When CaLaFe2O6 (R32) is calculated with DFT (r2SCAN), the lattice constant a is 5.457 Å and the lattice constant c is 13.18 Å.